DFT results

| formula | case | functional | remark | result |
|---|---|---|---|---|
| Li substituting for Al at the 180° domain wall on (10-10) in wurtzite AlN | IDB* zigzag wall, q = -2, 93 Å² of wall per defect | r2SCAN+rVV10 | not checked against measurements; uncorrected for its images' field, which can attract the wall | energy of attraction between the defect and the domain wall (negative if they repel) 0.256 eV; unsigned energy difference of the defect between the two domains 0.000 eV |
| Zr impurity replacing Hf at the 180° DW on (010) in the polar o-phase (Pca2_1) of HfO2 | with the tetragonal pattern kept and the polar layers in register, at -1% biaxial strain across the polar axis, charge 0, defect at (0, 0, 0) of the non-polar parent's cell, one defect per 53 Å² of wall | HSE06 on r2SCAN+rVV10 geometries | not checked against measurements | energy of attraction between the defect and the domain wall (negative if they repel) 0.024 eV; unsigned energy difference of the defect between the two domains 0.001 eV |
| N_O substitutional defect at the 180° DW on (100) in tetragonal PbTiO3 | a and b locked to those of SrTiO3, defect with q = -1 at (0.5, 0, 0.5) (non-polar parent cell, fractional), A_wall = 65 Å² per defect | r2SCAN on r2SCAN+rVV10 geometries | not checked against measurements; uncorrected for its images' field, which can attract the wall | energy of attraction between the defect and the domain wall (negative if they repel) 0.043 eV; unsigned energy difference of the defect between the two domains 0.001 eV |
| polar orthorhombic Pca2₁ HfO2 with Y on an Hf site paired with a vacant O site at the 180° domain wall on (010) | with tetragonal displacements inverted across the wall and no slip of the polar layers, giving local Pbca order, defect associate of charge +1 occupying (0, 0, 0) and (0.25, -0.25, 0.25) in reduced coordinates of the nonpolar parent, 3-fold coordinated oxygen site, 53 Å² of wall per associate | PBEsol on r2SCAN+rVV10 geometries | not checked against measurements; uncorrected for its images' field, which can attract the wall | energy of attraction between the defect and the domain wall (negative if they repel) -0.028 eV; unsigned energy difference of the defect between the two domains 0.196 eV |
| vacancy on the O sublattice at the 180° ferroelectric domain wall on (010) in polar orthorhombic (Pca2₁) HfO2 | no sign change of the tetragonal X_2⁻ mode, polar layers in register, net charge 0, defect at fractional position (0.25, 0.25, 0.25) of the nonpolar parent, O site with CN = 4, wall area 53 Å² per defect | HSE06 on r2SCAN+rVV10 geometries | not checked against measurements | energy of attraction between the defect and the domain wall (negative if they repel) -0.002 eV; unsigned energy difference of the defect between the two domains 0.001 eV |
| Mg in place of Al at the 180° domain wall on (11-20) in wurtzite AlN | the armchair inversion boundary, charge -1, one defect per 107 Å² of wall | HSE06 on r2SCAN+rVV10 geometries | not checked against measurements; uncorrected for its images' field, which can attract the wall | energy of attraction between the defect and the domain wall (negative if they repel) 0.018 eV; unsigned energy difference of the defect between the two domains 0.000 eV |
| Y in place of Hf paired with a vacancy of O at the 180° domain wall on (010) in polar orthorhombic (Pca21) Hf0.5Zr0.5O2 | with the tetragonal pattern kept and the polar layers in register, cations ordered in planes that alternate along c, charge +1, defect at (0, 0, 0) and (0.25, -0.25, 0.25) of the non-polar parent's cell, 3-fold O site, one defect per 53 Å² of wall | r2SCAN on r2SCAN+rVV10 geometries | not checked against measurements; the wall slides freely from some places; the wall is held partway through a step, so it depends on the defects' spacing; uncorrected for its images' field, which can attract the wall | energy of attraction between the defect and the domain wall (negative if they repel) 0.419 eV |
| Y substituting for Al at the 180° domain wall on (21-30) in wurtzite AlN | IDB*-type domain wall, kink period 2½ cells, stepping by propagation of existing kinks, biaxially strained -2% normal to the polar direction, charge 0, one defect for every 81 Å² of wall | r2SCAN+rVV10 | not checked against measurements; a deeper place may be missing | energy of attraction between the defect and the domain wall (negative if they repel) 0.078 eV |
| N vacancy at the 180° domain wall on (10-10) in wurtzite GaN | IDB* zigzag wall, q = +3, 99 Å² of wall per defect | PBEsol on r2SCAN+rVV10 geometries | not checked against measurements; one structure has almost no gap; uncorrected for its images' field, which can attract the wall | energy of attraction between the defect and the domain wall (negative if they repel) 0.446 eV; unsigned energy difference of the defect between the two domains 0.000 eV |
| vacancy on the O sublattice at the 180° ferroelectric domain wall on (100) in polar orthorhombic (Pca2₁) Hf0.5Zr0.5O2 | cation layers stacked alternately along c, same tetragonal pattern and aligned polar layers across the wall, defect (q = +2) at nonpolar parent site (0.25, 0.75, 0.25), O site of coordination number 3, one defect for every 51 Å² of wall | LDA on r2SCAN+rVV10 geometries | not checked against measurements; the defect changes its form as the wall passes; a layer can be half reversed, so the wall's places are only nominal; the periodic cell distorts the wall's potential step; the wall slides freely from some places; the fixed cell favours places midway through a step; uncorrected for its images' field, which can attract the wall | energy of attraction between the defect and the domain wall (negative if they repel) 0.774 eV |
| O-site N at the (11-20) 180° domain boundary in R3c LiNbO3 | Y-type domain wall, defect charge -1, position (0.875, 0.25, 0.625) referred to the paraelectric parent's rhombohedral cell, one defect per 82 Å² in the wall plane | r2SCAN on r2SCAN+rVV10 geometries | not checked against measurements; uncorrected for its images' field, which can attract the wall | energy of attraction between the defect and the domain wall (negative if they repel) 0.083 eV; unsigned energy difference of the defect between the two domains 0.000 eV |
| polar orthorhombic Pca2₁ Hf0.5Zr0.5O2 with Al on an Hf site paired with a vacant O site at the 180° domain wall on (100) | opposite tetragonal pattern in the two domains, no polar-layer offset, cation species alternating plane by plane along [001], defect complex of charge +1 at fractional coordinates (0, 0, 0) and (0.25, -0.25, -0.25) of the nonpolar parent phase, 3-fold oxygen site, one complex per 51 Å² of wall | PBEsol on r2SCAN+rVV10 geometries | not checked against measurements; the defect partly reverses its neighbours; the defect changes its form as the wall passes; a layer can be half reversed, so the wall's places are only nominal; the wall slides freely from some places; the wall is held partway through a step, so it depends on the defects' spacing; uncorrected for its images' field, which can attract the wall | energy of attraction between the defect and the domain wall (negative if they repel) 1.086 eV |
| 180° domain wall on (110) in tetragonal PbTiO3 containing a Pb vacancy | a and b locked to those of SrTiO3, defect with q = -2 at (0, 0, 0) (non-polar parent cell, fractional), A_wall = 91 Å² per defect | r2SCAN+rVV10 | not checked against measurements; uncorrected for its images' field, which can attract the wall | energy of attraction between the defect and the domain wall (negative if they repel) 0.108 eV; unsigned energy difference of the defect between the two domains 0.000 eV |
| Lu substituting for Al at the 180° domain wall on (11-20) in wurtzite AlN | wall: armchair IDB, defect charge: 0, wall area per defect: 107 Å² | PBEsol on r2SCAN+rVV10 geometries | not checked against measurements | energy of attraction between the defect and the domain wall (negative if they repel) 0.020 eV; unsigned energy difference of the defect between the two domains 0.000 eV |
| Fe_Ti substitutional defect at the 180° DW on (100) in tetragonal BaTiO3 | a and b locked to those of SrTiO3, defect with q = -1 at (0.5, 0.5, 0.5) (non-polar parent cell, fractional), A_wall = 65 Å² per defect | PBEsol on r2SCAN+rVV10 geometries | not checked against measurements; uncorrected for its images' field, which can attract the wall | energy of attraction between the defect and the domain wall (negative if they repel) 0.007 eV; unsigned energy difference of the defect between the two domains 0.000 eV |
| Sc substituting for Al paired with an N vacancy at the 180° domain wall on (11-20) in wurtzite AlN | armchair IDB, q = +1, defect sites (0.333, 0.667, 0) and (0.333, 0.667, -0.5) in the nonpolar reference cell, 1 complex per 107 Å² of boundary | PBEsol on r2SCAN+rVV10 geometries | not checked against measurements; uncorrected for its images' field, which can attract the wall | energy of attraction between the defect and the domain wall (negative if they repel) 0.199 eV; unsigned energy difference of the defect between the two domains 0.181 eV |
| La impurity replacing Hf at the 180° DW on (100) in the polar o-phase (Pca2_1) of HfO2 | tetragonal mode preserved across the wall, polar layers in registry, charge state -1, defect at (0.5, 0, 0.5) in the nonpolar parent cell, one defect per 51 Å² of wall | HSE06 on r2SCAN+rVV10 geometries | not checked against measurements; the fixed cell favours places midway through a step; uncorrected for its images' field, which can attract the wall | energy of attraction between the defect and the domain wall (negative if they repel) 0.090 eV |
| Ta in place of Hf paired with N in place of O at the 180° domain wall on (010) in polar orthorhombic (Pca21) Hf0.5Zr0.5O2 | with the tetragonal pattern reversed and the polar layers in register, which is locally Pbca, cations ordered in planes that alternate along c, charge 0, defect at (0, 0, 0) and (0.25, -0.25, -0.25) of the non-polar parent's cell, 3-fold O site, one defect per 53 Å² of wall | PBEsol on r2SCAN+rVV10 geometries | not checked against measurements | energy of attraction between the defect and the domain wall (negative if they repel) -0.004 eV; unsigned energy difference of the defect between the two domains 0.333 eV |
| Hf_Ti substitutional defect at the 180° DW on (100) in tetragonal PbTiO3 | a and b locked to those of SrTiO3, defect with q = 0 at (0.5, 0.5, 0.5) (non-polar parent cell, fractional), A_wall = 65 Å² per defect | HSE06 on r2SCAN+rVV10 geometries | not checked against measurements | energy of attraction between the defect and the domain wall (negative if they repel) 0.104 eV; unsigned energy difference of the defect between the two domains 0.001 eV |
| polar orthorhombic Pca2₁ HfO2 with Sr on an Hf site paired with a vacant O site at the 180° domain wall on (010) | with tetragonal displacements inverted across the wall and no slip of the polar layers, giving local Pbca order, defect associate of charge 0 occupying (0, 0, 0) and (0.25, -0.25, 0.25) in reduced coordinates of the nonpolar parent, 3-fold coordinated oxygen site, 53 Å² of wall per associate | r2SCAN on r2SCAN+rVV10 geometries | not checked against measurements | energy of attraction between the defect and the domain wall (negative if they repel) 0.116 eV; unsigned energy difference of the defect between the two domains 0.000 eV |
| Al in place of Hf paired with a vacancy of O at the head-to-tail 90° domain wall on (011) in polar orthorhombic (Pca21) HfO2 | a twin that exchanges b and c, by the operation (a,c,b), charge +1, defect at (0, 0, 0) and (0.25, -0.25, -0.25) of the non-polar parent's cell, 3-fold O site, one defect per 74 Å² of wall | LDA on r2SCAN+rVV10 geometries | not checked against measurements; the periodic cell distorts the wall's potential step; the wall slides freely from some places; uncorrected for its images' field, which can attract the wall | energy of attraction between the defect and the domain wall (negative if they repel) 0.810 eV |
| Yb substituting for Al at the 180° domain wall on (10-10) in wurtzite AlN | IDB* zigzag wall, q = 0, 93 Å² of wall per defect | LDA on r2SCAN+rVV10 geometries | not checked against measurements | energy of attraction between the defect and the domain wall (negative if they repel) 0.053 eV; unsigned energy difference of the defect between the two domains 0.000 eV |
| N impurity replacing O at the 180° DW on (010) in the polar o-phase (Pca2_1) of Hf0.5Zr0.5O2 | with the tetragonal pattern kept and the polar layers in register, cations ordered in planes that alternate along c, at -2% biaxial strain across the polar axis, charge -1, defect at (0.25, 0.75, 0.25) of the non-polar parent's cell, 3-fold O site, one defect per 53 Å² of wall | PBEsol on r2SCAN+rVV10 geometries | not checked against measurements; the periodic cell distorts the wall's potential step; a lower state, in which the wall leaves or distant rows reverse, isn't counted; uncorrected for its images' field, which can attract the wall | energy of attraction between the defect and the domain wall (negative if they repel) 0.434 eV |
| polar orthorhombic Pca2₁ ZrO2 with Al on an Zr site paired with a vacant O site at the 180° domain wall on (010) | with tetragonal displacements inverted across the wall and no slip of the polar layers, giving local Pbca order, defect associate of charge +1 occupying (0, 0, 0) and (-0.25, -0.25, 0.25) in reduced coordinates of the nonpolar parent, 3-fold coordinated oxygen site, 54 Å² of wall per associate | r2SCAN on r2SCAN+rVV10 geometries | not checked against measurements; uncorrected for its images' field, which can attract the wall | energy of attraction between the defect and the domain wall (negative if they repel) 0.042 eV; unsigned energy difference of the defect between the two domains 0.000 eV |
| Bi impurity replacing Hf at the 180° DW on (010) in the polar o-phase (Pca2_1) of Hf0.5Zr0.5O2 | opposite sign of tetragonal distortion in the two domains, no polar-layer offset, local Pbca structure, cations layered along [001], defect of charge -1 at fractional coordinates (0, 0, 0) of the paraelectric parent, wall area 53 Å² per defect | r2SCAN+rVV10 | not checked against measurements; uncorrected for its images' field, which can attract the wall | energy of attraction between the defect and the domain wall (negative if they repel) 0.070 eV; unsigned energy difference of the defect between the two domains 0.000 eV |
| B_Al complexed with Sc_Al at the (10-10) wall between 180° domains in wurtzite-structured AlN | {10-10} inversion domain boundary, IDB* structure, charge state q = 0, defect at (0.333, 0.667, 0) and (-0.333, 0.333, -0.5) in fractions of the nonpolar parent cell, defect coverage one per 93 Å² | HSE06 on r2SCAN+rVV10 geometries | not checked against measurements | energy of attraction between the defect and the domain wall (negative if they repel) 0.128 eV; unsigned energy difference of the defect between the two domains 0.082 eV |
| Ta impurity replacing Hf at the 180° DW on (100) in the polar o-phase (Pca2_1) of Hf0.5Zr0.5O2 | with the tetragonal pattern reversed and the polar layers in register, cations ordered in planes that alternate along c, charge +1, defect at (0, 0, 0) of the non-polar parent's cell, one defect per 51 Å² of wall | PBEsol on r2SCAN+rVV10 geometries | not checked against measurements; uncorrected for its images' field, which can attract the wall | energy of attraction between the defect and the domain wall (negative if they repel) 0.077 eV; unsigned energy difference of the defect between the two domains 0.005 eV |
| Ga substituting for Zn at the 180° domain wall on (10-10) in wurtzite ZnO | IDB* zigzag wall, q = +1, 101 Å² of wall per defect | HSE06 on r2SCAN+rVV10 geometries | not checked against measurements; uncorrected for its images' field, which can attract the wall | energy of attraction between the defect and the domain wall (negative if they repel) 0.088 eV; unsigned energy difference of the defect between the two domains 0.001 eV |
| F in place of N at the 180° domain wall on (10-10) in wurtzite GaN | the zigzag inversion boundary IDB*, charge +2, one defect per 99 Å² of wall | r2SCAN on r2SCAN+rVV10 geometries | not checked against measurements; uncorrected for its images' field, which can attract the wall | energy of attraction between the defect and the domain wall (negative if they repel) 0.353 eV; unsigned energy difference of the defect between the two domains 0.000 eV |
| B in place of Al at the 180° domain wall on (10-10) in wurtzite AlN | the zigzag inversion boundary IDB*, charge 0, one defect per 185 Å² of wall | r2SCAN+rVV10 | not checked against measurements | energy of attraction between the defect and the domain wall (negative if they repel) 0.166 eV; unsigned energy difference of the defect between the two domains 0.000 eV |
| polar orthorhombic Pca2₁ ZrO2 with Y on an Zr site paired with a vacant O site at the 180° domain wall on (100) | DW with no tetragonal-mode reversal or polar-layer shift, charge state +1, complex at (0, 0, 0) and (0.25, -0.25, 0.25) of the nonpolar parent, 3-coordinate O site, 51 Å² of DW per complex | HSE06 on r2SCAN+rVV10 geometries | not checked against measurements; the defect changes its form as the wall passes; a layer can be half reversed, so the wall's places are only nominal; the wall slides freely from some places; the fixed cell favours places midway through a step; the wall is held partway through a step, so it depends on the defects' spacing; uncorrected for its images' field, which can attract the wall | energy of attraction between the defect and the domain wall (negative if they repel) 0.404 eV |
| La impurity replacing Zr at the 180° DW on (010) in the polar o-phase (Pca2_1) of ZrO2 | DW type: locally Pbca with tetragonal pattern inverted and no polar-layer offset, charge: -1, defect position in nonpolar parent cell: (0, 0, 0), DW area per defect: 54 Å² | PBEsol on r2SCAN+rVV10 geometries | not checked against measurements; uncorrected for its images' field, which can attract the wall | energy of attraction between the defect and the domain wall (negative if they repel) 0.073 eV; unsigned energy difference of the defect between the two domains 0.000 eV |